DFT results

[r2SCAN+rVV10] SrTiO3 in the amorphous state, reaction Ti-O + NH3 → Ti-NH2 + H-O of one molecule with one Ti-O bond, at one 1.83 Å bond picked as typical, with the attacked Ti bonded to 5 O, and the leaving O to 2 Ti and 2 Sr at angles of 90°, 94° and 129° to the bond, in the product (remark: a learned potential made the glass; other bonds change too; the attacked bond doesn't fully break): interatomic distance from the attacked Ti center to the leaving-group O = 2.17 Å, internuclear distance r between the attacked titanium and the nitrogen of the attacking molecule = 1.99 Å, distance between the attacking molecule's nitrogen and the transferring hydrogen = 3.59 Å, leaving O–transferred H separation = 1.01 Å